Computed values

W [Im-3m, #229], substitutional Fe solute on the W site at a coherent (112) twin boundary | RPBE on r2SCAN geometries (remark: not checked against measurements) | segregation energy at the site closest to the fault plane (negative = bound): 0.079 eV | ΔE_seg (most favorable site near the fault, negative = segregation favored): -0.309 eV
BAs [F-43m, #216], interstitial Cu atom at a coherent twin interface on the (111) plane, rotation twin, q = +1 | r2SCAN (VASP) (remark: not checked against measurements; uncertain by about 0.005 eV from the potential step across the fault) | minimum segregation energy over sites in the planar fault, for the side of the polar fault on which the defect has the lower energy, negative if bound to the fault: 0.004 eV | minimum segregation energy over sites near the planar fault, for the side of the polar fault on which the defect has the lower energy, negative if bound to the fault: -0.008 eV
substitutional Sc at a top-layer Al site of the Al-terminated NiAl(100) surface | BEEF-vdW on rescaled rev-vdW-DF2 geometries (remark: the same calculation in rev-vdW-DF2 missed its lab check on pure metals) | ΔE_seg (this site minus the equivalent site at 5.7 Å depth): -1.34 eV
Ta_Si defect 2.1 Å beneath the Sc-terminated (010) surface of ScSi, cell axes ordered c < a < b, Ta displaced from the lattice site after relaxation | r2SCAN+rVV10 on rescaled rev-vdW-DF2 geometries (remark: the same calculation in rev-vdW-DF2 missed its lab check on pure metals; a host atom moved far off its site; reference state: run without spin, though it may be magnetic) | ΔE_seg (this site minus the equivalent site at 5.4 Å depth): -0.69 eV